Calculated properties

crystal; symmetry; system; functional; remark; result
AlInN3Sc; P2/m; -; HSE06; -; volume 10.8 Å3/atom
Cu3Hf2Pd; P4mm; -; PET-OMAD-S (machine-learned potential); -; volume 15.2 Å3/atom
CaGa3Al; I4mm; at 4 GPa; PBEsol; without LO-TO splitting; highest optical phonon frequency at Γ 384 cm^-1
NbWMoC3; Amm2; -; r2SCAN; -; electrical resistivity at 300 K 29.8 μΩ-cm
Bi5SbWO12; P1; -; PBEsol; -; "aggregate compressional wave velocity V_P 3.620 km/s; transverse elastic wave velocity in the polycrystal 1.797 km/s; Debye temperature from elastic wave velocities 243.3 K"
AlGaN5Sc3; R3m; -1.5% strain applied along the [0001] axis; PBEsol; -; "strain energy 2.344 meV/atom; axial stress under uniaxial loading (tensile positive) -3.844 GPa"
AlFeMnMo; P4mm; +1.2% isotropic strain within the (100) plane; MS1; -; volume 12.7 Å3/atom
Cd2MgSe8Zn5; P3m1; -; PET-OMat-S+D3(BJ) (machine-learned potential); -; "C44 17.08 GPa; isotropic Poisson ratio (VRH) 0.339; aggregate compressional wave velocity V_P 4.046 km/s; transverse elastic wave velocity in the polycrystal 1.999 km/s; Debye temperature from elastic wave velocities 229.9 K"
ZrGaCd2; I4/mmm; -; PET-OMAD-S (machine-learned potential); without LO-TO splitting; highest optical phonon frequency at Γ 200 cm^-1
AsGa3InNP2; Pmm2; -1.5% isotropic strain within the (001) plane; r2SCAN; -; "longest Ga–neighbour distance in the first coordination sphere 2.405 Å; (001) out-of-plane strain 1.484 %"
CaCuGa2Ge; I4mm; -; AM05; -; mean density of states in a window of roughly ±0.2 eV centred on E_F 0.223 states/eV per atom
La3Tl3S3Te2Se; Cm; -; PBEsol; -; volume 31.1 Å3/atom
RbSr2O6I; R-3; -; SevenNet-l3i5 (machine-learned potential); -; K_0 52 GPa
CNV4; P-3m1; in the Ta4CN lattice; r2SCAN; -; "mean density of states in a window of roughly ±0.2 eV centred on E_F 0.799 states/eV per atom; polarization-averaged intraband plasma energy 2.866 eV; unscreened plasma energy in the basal plane 2.826 eV; bare c-axis plasma frequency ω_p,c 2.943 eV; directionally averaged resistivity–mean free path product 16.43 10⁻¹⁶ Ω m²; ab-plane ρ × λ 15.70 10⁻¹⁶ Ω m²"
AgPt2Ti; I4/mmm; -; PBEsol; -; "directionally averaged resistivity–mean free path product 13.08 10⁻¹⁶ Ω m²; ab-plane ρ × λ 16.66 10⁻¹⁶ Ω m²; ρλ along the c-axis 9.150 10⁻¹⁶ Ω m²; isotropic Poisson ratio (VRH) 0.317; aggregate compressional wave velocity V_P 4.787 km/s; transverse elastic wave velocity in the polycrystal 2.476 km/s"
CsLi2RbSe4Sn; P2; -; HSE06; without LO-TO splitting; highest optical phonon frequency at Γ 352 cm^-1
AgCs3K2Sb2; R-3m; -1.5% isotropic strain within the (0001) plane; HSE06; -; lowest ω_opt(Γ) (< 0 if imaginary) 36.08 cm^-1
CsLuSeTe; R3m; -; MS-B86bl; -; ΔH_f -1.49 eV per atom
Al3As3GaP; Amm2; +3% isotropic strain within the (001) plane; M05-2X; -; calculated minimum direct band gap 3.716 eV
F4O2Rb2Te; C2/m; -; PBEsol; -; m_e* 0.81 mₑ
MgO4Ti2; Fd-3m; -1% strain applied along the [001] axis; PBEsol; -; volume 10.7 Å3/atom
LuRuSn; P4/nmm; -; LAK; -; mean density of states in a window of roughly ±0.2 eV centred on E_F 0.585 states/eV per atom
Ti2CO; P-3m1; -; SCAN; -; mean density of states in a window of roughly ±0.4 eV centred on E_F 0.484 states/eV per atom
Cu2MgSeSiTe3; Cm; -; HSE06; -; calculated bandgap energy 1.65 eV
GaPt8; I4/mmm; -; PBEsol; -; lowest ω_opt(Γ) (< 0 if imaginary) 84.60 cm^-1
C6HfTa4V; P-3m1; -; PET-OMAD-S (machine-learned potential); -; K_0 289 GPa
GaIn3Sb4; P-4m2; -; PET-OMAD-S (machine-learned potential); -; ΔH_f -0.08 eV per atom
Na2PtP2; Cmcm; -; HSE06; -; mean density of states in a window of roughly ±0.2 eV centred on E_F 0.045 states/eV per atom
GaTi5; Cmmm; uniaxial ε_[001] = +3%, ε_⊥ = 0; HSE06; -; mean density of states in a window of roughly ±0.2 eV centred on E_F 0.930 states/eV per atom
Y6Ru4AgAu; I4/mmm; -; PBEsol; -; "mean density of states in a window of roughly ±0.4 eV centred on E_F 0.517 states/eV per atom; maximum zone-centre phonon frequency ω_max of the modelled cell 214.3 cm^-1; enthalpy of mixing ΔH_mix from the P4/mmm end members Y3Ru2Au and Y3Ru2Ag -0.462 meV/atom"
CdIn3Ga8; P-4m2; -; PET-OMat-S (machine-learned potential); -; volume 22.1 Å3/atom
HgTe4Zn3; R3m; -; LDA; -; volume 28.9 Å3/atom